{"compound": "AlH3F6", "space_group": "No. 182", "method": "DFT (PBE)", "formation energy per atom [eV atom⁻¹]": -2.33}
{"compound": "PdNa2As2", "space_group": "No. 63", "method": "r²SCAN+rVV10", "density [g/cm3]": 4.50, "decomposition energy (negative if stable) [meV atom⁻¹]": -24, "cohesive energy [eV atom⁻¹]": 3.07}
{"compound": "Ir3B2", "space_group": "No. 194", "method": "r2SCAN meta-GGA", "atomic volume [A^3/atom]": 11.7}
{"compound": "Li2KP", "space_group": "No. 59", "method": "LAK", "atomic volume [A^3/atom]": 21.3}
{"compound": "Rh2CoSe4", "space_group": "No. 227", "system": "double counting: fixed, kelvin: 600", "method": "PBEsol+DMFT at 600 K with a fixed double counting, paramagnetic", "DMFT mass enhancement 1/Z": 3.5, "Sommerfeld constant per formula unit calculated within DMFT [mJ/(mol K²)]": 31.6, "largest PM-state long-lived site magnetic moment along one axis calculated with DMFT [μB]": 1.6, "largest DMFT instantaneous on-site magnetic moment (z component) [μB]": 1.95}
{"compound": "IrCr3N", "space_group": "No. 115", "method": "DFT (PBEsol)", "density [g/cm3]": 11.15, "DOS at E_F [per eV per atom]": 1.08}
{"compound": "arsenic trifluoride", "space_group": "No. 62", "method": "PBE+D3", "calculated VBM–CBM gap [eV]": 5.38}
{"compound": "Ti2Ni2Sr4O11", "space_group": "No. 139", "method": "r2SCAN meta-GGA", "net magnetic moment μ [μ_B/atom]": 0.00}
{"compound": "CsNbSe3", "space_group": "Cmc21", "method": "r²SCAN+rVV10", "net magnetic moment μ [μ_B/atom]": 0.00}
{"compound": "ordered LaI2.5Br0.5", "space_group": "No. 6", "method": "HSE06 hybrid DFT", "calculated E_g^dir [eV]": 3.33}
{"compound": "B14Se5", "space_group": "No. 1", "method": "HSE06 hybrid DFT", "calculated VBM–CBM gap [eV]": 0.94}
{"compound": "Au2IBr", "space_group": "P42cm", "method": "r²SCAN+rVV10", "density [g/cm3]": 8.44, "decomposition energy (negative if stable) [meV atom⁻¹]": 5, "cohesive energy [eV atom⁻¹]": 2.71}